interstitial O2 molecule in a-InGaZnO of composition In:Ga:Zn = 2:1:3, at a site beside a void where it rests at charge 0 as a triplet O2 molecule, with O bonded to Zn at 2.32 Å, and O bonded to Zn at 2.35 Å, Fermi level at the conduction band minimum, against O2 gas; DD-PBE0 (remark: a learned potential made the glass; not checked against measurements, and a related check on crystals missed; without dispersion; one site in one model); energy of formation for charge state -1 0.77 eV; energy of formation for charge state -2 -0.46 eV
Si2H6 on clean Co(0001), coverage 1.19 per nm², intact; r²SCAN+rVV10 (remark: this method missed its lab check; partly dissociated, with a bond stretched by over 18%; at best metastable, as a reacted form is lower in r2SCAN+rVV10); E_ads (negative for stable adsorption) -3.61 eV
the gas-phase dissociative ionization e⁻ + MnMe(CO) → Mn(CO)⁺ + CH3 + 2 e⁻; ωB97M-V//ωB97X-D3(BJ) (remark: not checked against measurements; a structure keeps a stray imaginary mode); thermochemical threshold at 0 K 9.04 eV
hydroxylated α-Al2O3(0001) termination with 15.3 μ-OH/nm², Al atom (bonded to O and 2 C, and to O of the surface) of intact adsorbed AlMe2(OiPr), coverage 0.73 per nm²; PBEsol ΔSCF on r²SCAN+rVV10 geometries (remark: its lab check passed, but had no case like this; its calibration, in a metal, may not carry over); Al 2p3/2 binding energy (referenced to the vacuum level of the adsorbate-free surface, calibrated to one measured line) 77.13 eV
H-saturated Si(100)-2×1 (two H per dimer, one on each Si), band of the Si-H stretch of SiH bonded to three Si (2 modes per cell) at the reacting site before the step Si-H* + HfBr4 → Si-HfBr3* + HBr, 1.2 nm² cell; PBEsol; intensity-weighted band center in the harmonic approximation 2095 cm-1
hydroxylated monoclinic HfO2(-111), with 2.3 terminal OH and 2.3 bridging OH per nm², loss peak (mostly the O-H stretch of OH bonded to Hf) in the infrared difference spectrum (after less before, reacting groups only, field normal to the surface, 20 cm-1 line width) of the step O-H* + WF6 → O-WF5* + HF, 1.3 nm² cell; r²SCAN+rVV10 (remark: not checked against measurements; the product may have lower forms); integrated IR intensity of a single line as high as the loss peak, per cell 13 km/mol
diamond (carbon), substitutional chlorine impurity (Cl_C), charge +1, spin 1, about C2v symmetry, nucleus: C with 4 C at 1.48 to 1.56 Å, 1.48 Å from the atom with the most spin, mean of 2 alike; HSE06; ¹³C Fermi contact term a -6.86 MHz; ¹³C anisotropic hyperfine parameter b (A∥ = a + 2b) -0.47 MHz; N↑ − N↓ in the atom's Voronoi cell -0.004 electrons; atomic s spin population ρs (PAW sphere) -0.003 electrons; p-orbital spin population in the atom's PAW sphere -0.017 electrons
a-InGaZnO4 model prepared by cooling at 3 K/ps, In atom (bonded to 6 O; to 5 O without the defect; 3.59 Å from the defect) at interstitial H (charge -1; as a hydroxyl; nearest metals Ga at 2.4 Å, Zn at 2.5 Å, Ga at 2.5 Å, Zn at 2.7 Å and Zn at 2.8 Å); LAK on r²SCAN geometries (remark: such values missed their lab check, which had only other elements; a learned potential made the glass; it may ionize in a larger cell; metals trap two of the electrons, and in HSE06 such forms are almost never as stable as charge +1; includes a lasting rearrangement of the glass); ¹¹⁵In C_Q -351 MHz
monoclinic ZrO2 (space group P21/c), interstitial Ti, in the lowest form on its migration path; HSE06 (remark: a rival form or path lies close; not checked against measurements); minimum principal component of the elastic dipole tensor, charge state +4, Fermi level at the valence band maximum (positive for expansion) 5.5 eV; elastic dipole tensor, middle principal component, q = +4, EF at VBM, positive if the defect expands the lattice 21.6 eV; elastic dipole tensor, max. principal value (q = +4, EF at VBM, > 0 for expansion) 28.8 eV
gas-phase EI fragmentation GeF3 + e⁻ → [GeF2]⁺ + F + 2e⁻; B2GP-PLYP-D3(BJ)//ωB97X-D3(BJ) (remark: not checked against measurements); thermochemical threshold at 0 K 14.36 eV
lanthanum- and aluminum-doped Pca2_1 Hf0.5Zr0.5O2 with the two dopants on 3.12% and 3.12% of the cation sites respectively and 1.56% of the O sites vacant for charge compensation, stress-free, one quasi-random Hf15Zr15LaAlO63 cell, lowest unconstrained path found for polarization reversal in 32 formula units; r2SCAN (remark: not checked against measurements); switching barrier Eb 27.1 meV per formula unit
the gas-phase dissociative ionization e⁻ + HNEt2 → NEt2⁺ (rearranged) + H + 2 e⁻, parent molecule: diethylamine; ωB97M-V//ωB97X-D3(BJ); thermochemical threshold at 0 K 9.02 eV